Computed values

* lutetium hafnium gallium nitride Lu₄Hf₆Ga₂N₅ (C2/m), (001) surface: PBEsol E_vac − E_F 3.3 eV
* sodium hafnium beryllium telluride NaHf₈BeTe₄ (I4̄): r²SCAN+rVV10 magnetic moment per atom 0.0 μB per atom
* potassium tantalum nitride KTaN₂ (Pna2₁): r2SCAN bulk modulus K 58 GPa
* CsAgZrS3 (P21/m): r2SCAN ΔE_f -1.4 eV atom⁻¹
* In4TaF9 (P-43m): HSE06 calculated band gap 1.7 eV
* cobalt germanide Co₇Ge₂ (C2/m): r2SCAN calculated band gap 0.0 eV
* Pd₃Pt₃SiBi₂ (P6̄2m): LDA mean atomic volume 17 Å3/atom
* Zr₂WCd₂ intermetallic (I4/mmm), (001) surface: r2SCAN E_vac − E_F 3.9 eV